DFT results

| compound | space group | case | theory | remark | result |
|---|---|---|---|---|---|
| GaAs | - | boron–vacancy complex (B_Ga–Va_Ga), charge 0, spin 3/2, about Cs symmetry, nucleus: B with 4 As at 2.13 to 2.16 Å, part of the defect, 2.13 Å from the atom with the most spin | PBEsol on HSE06 geometries | the ground state is unsure; not a gapped ground state in this method | isotropic ¹¹B hyperfine coupling constant -0.42 MHz; ¹¹B anisotropic hyperfine constant b (A∥ = a + 2b) 0.42 MHz; ¹¹B quadrupolar coupling constant CQ -0.23 MHz; Voronoi spin population of the atom 0.020 electrons |
| zircon-type HfSiO4 | - | substitutional manganese impurity at the hafnium site, charge 0, spin 3/2, about C2v symmetry, nucleus: O with 1 Si at 1.64 Å, 1 Mn at 1.91 Å and 1 Hf at 2.19 Å, 1.91 Å from the atom with the most spin, mean of 2 alike | HSE | - | l = 1 component of the spin population in the atom's PAW sphere -0.076 electrons |
| amorphous InGaZnO_x (In/Ga/Zn molar ratio 1/4/1) | - | Ga atom (bonded to 4 O; 3.12 Å from the defect) at an O vacancy holding one H (charge -1; as H on metal; the missing O was bonded to 1 In, 1 Ga and 1 Zn; nearest metals Ga at 1.5 Å, In at 1.8 Å, Zn at 2.3 Å, In at 3.4 Å and Ga at 3.6 Å) | r²SCAN | not checked against measurements; a learned potential made the glass; metals trap two of the electrons, and in HSE06 such forms are almost never as stable as charge +1; without the cell's charged background, about 0.2 eV higher per unit of positive charge; with the core hole its sign may differ | initial-state ΔBE(Ga 1s) vs. the Ga mean in the defect-free film -0.31 eV; ΔEB(Ga 1s, initial state) with respect to the same site in the defect-free cell -0.14 eV |
| bilayer of GaSe-type GaInTe2 (Te-Ga-In-Te from the bottom) on GaSe-type GaInTe2 (Te-In-Ga-Te from the bottom) sliding from AbbA BccB to AbbA CaaC stacking | - | sites labeled bottom to top, uppercase for anions and lowercase for cations | HSE06-D3(BJ) on r2SCAN+rVV10 geometries | not checked against measurements | change in the electrostatic potential step (top vacuum minus bottom vacuum) 87.7 mV; magnitude of ΔP_2D/2 on switching (out-of-plane dipole per unit area) 0.388 pC/m |
| zincblende CdS | - | interstitial platinum, chemical potentials referenced to the elemental phases | rev-vdW-DF2 with HSE06 band edges | a lower state may be missing; not checked against measurements | E_form (EF at midgap) 1.80 eV; preferred defect charge q with the electron chemical potential at mid-gap 0.00 e |
| beta-Si3N4 | P63/m | B on Si's site next to Mg on Si's site, in its lowest form at each charge | HSE | the supercell may bias an open shell's anisotropy; not checked against measurements | strain derivative of the formation energy in charge state 0 under tensile biaxial strain in the (001) plane -321 meV/%; minimum ∂E_form/∂ε over orientations, uniaxial tension along [100] with lateral relaxation, charge state 0 -136 meV/%; dE_f/dε for uniaxial stress ∥ [100] (ε > 0 in tension, q = 0, max. over orientations) -23 meV/% |
| Si-C bond-breaking step in the aqueous etch of Si(OH)2F-CH3 (low-k organosilicate glass cluster model) by two HF | - | associative mechanism, 3 additional explicit waters, preformed etchant complex at 1 mol/L | ωB97M-V/C-PCM//B3LYP-D4 | this method missed its lab check | free energy of the product complex with respect to the isolated reactants at 25 °C -86.1 kJ mol⁻¹ |
| V_N defect in the interface region of HfO2 on GaN(0001) | - | 0.9 Å into the GaN from interface 2, the N face, (000-1), of GaN against HfO2, total charge +2, reaction: H in the N vacancy → the vacancy + H on a nearby anion | HISS + transition-state theory with a kT/h prefactor | one path at one site in one model; not checked against measurements | log10 of the ZPE-corrected forward rate constant in s⁻¹ at 125 °C -16.6; log10 of the ZPE-corrected forward rate constant in s⁻¹ at 400 °C -4.3 |